First-principles data

r²SCAN run on Ga2Cu2Ni2TiHf [P-4m2] finished: λ at the reflectance dip = 520 nm, dip reflectance = 41 %
r²SCAN run on Pd6Ba2P3 [P-62m] finished: λ at the reflectance dip = 580 nm, dip reflectance = 43 %
r2SCAN+U run on K2FeIrO6 [Fm-3m] finished: λ at the reflectance dip = 620 nm, dip reflectance = 29 %
r²SCAN run on Sc3Pt4In [R-3m] finished: λ at the reflectance dip = 420 nm, dip reflectance = 28 %
r²SCAN run on InTi8 [I4/mmm] finished: λ at the reflectance dip = 420 nm, dip reflectance = 50 %
r²SCAN run on Co5Fe [P-3m1] finished: λ at the reflectance dip = 580 nm, dip reflectance = 47 %
r²SCAN run on InAlSn [F-43m] finished: λ at the reflectance dip = 440 nm, dip reflectance = 62 %
r²SCAN run on Rh5Hf4Y [P4/mmm] finished: λ at the reflectance dip = 460 nm, dip reflectance = 32 %
r²SCAN run on MnTi [Pm-3m] finished: λ at the reflectance dip = 600 nm, dip reflectance = 44 %
r²SCAN run on ZnRuTa [Cmcm] finished: λ at the reflectance dip = 670 nm, dip reflectance = 45 %
r²SCAN run on Ga3Ir4MgLa2 [P-4m2] finished: λ at the reflectance dip = 560 nm, dip reflectance = 51 %
r²SCAN run on Mg23Y6As [Fm-3m] finished: λ at the reflectance dip = 690 nm, dip reflectance = 63 %
r²SCAN run on ZrMg3 [Pm-3m] finished: λ at the reflectance dip = 560 nm, dip reflectance = 42 %
r²SCAN run on MoScGe [P4/nmm] finished: λ at the reflectance dip = 530 nm, dip reflectance = 50 %
r²SCAN run on HfNi4Pd [F-43m] finished: λ at the reflectance dip = 410 nm, dip reflectance = 43 %
r²SCAN run on AlIr2HfCa [I-4m2] finished: λ at the reflectance dip = 560 nm, dip reflectance = 43 %
r²SCAN run on Sc2NiN2 [I4/mmm] finished: λ at the reflectance dip = 420 nm, dip reflectance = 21 %
r²SCAN run on ZnTa2C [P63/mmc] finished: λ at the reflectance dip = 420 nm, dip reflectance = 40 %
r²SCAN run on GaAuY [P-6m2] finished: λ at the reflectance dip = 400 nm, dip reflectance = 36 %
r²SCAN run on Pt4La3Ge4 [Immm] finished: λ at the reflectance dip = 520 nm, dip reflectance = 36 %
r²SCAN run on Mg6Ni2In [Immm] finished: λ at the reflectance dip = 620 nm, dip reflectance = 66 %
r²SCAN run on CuNiSr2N [P4/mmm] finished: λ at the reflectance dip = 570 nm, dip reflectance = 44 %
r²SCAN run on NiMg2 [Fddd] finished: λ at the reflectance dip = 580 nm, dip reflectance = 54 %
r²SCAN run on Ag2F3 [R-3c] finished: λ at the reflectance dip = 480 nm, dip reflectance = 1 %